With DFT (r2SCAN), we obtain for Pb2SnS3 [Imm2, No. 44] a volume of 26.3 Å³ per atom. Calculations on Sc6C2PSe3 [P-1, No. 2] with HISS yield a density of states within about 0.4 eV of the Fermi level of 0.183 states/eV per atom. Calculations on a sheet of Hf2Sn3S9Se [Cm] (1 layer) with HSE06+D3(BJ) yield a computed band gap of 1.85 eV. With DFT (r2SCAN), we obtain for the Si(Ga) defect (next to 8 Ga and 4 Nb) in TiNbGa6 [P4/mmm, No. 123] (substitution level 1/24) a lattice constant a of 3.761 Å, a lattice constant c of 8.751 Å, a mean distance from the doped site to its 12 nearest neighbours of 2.810 Å and a change in volume per atom of -0.493 %. With HISS, we obtain for a 2D form of ZrS2Br2 [P-1, No. 2] (number of layers: 4) an electron effective mass of 3.32 electron masses. Calculations on W2RuNi [I4/mmm] with rev-vdW-DF2 (remark: doubtful: it includes the strain energy of another functional's geometry) yield a formation energy of 0.01 eV per atom. With DFT (r2SCAN), we obtain for Mg4Pd2Ag3 [P-3m1, No. 164] a density of states within about 0.4 eV of the Fermi level of 0.333 states/eV per atom. Calculations on a neutral Si vacancy (next to 2 Co, 4 Hf and 3 Zr) in Hf2ZrCo2Si3 [Cmcm] (48-atom cell) with HSE12 yield a density of states within about 0.4 eV of the Fermi level of 0.398 states/eV per atom.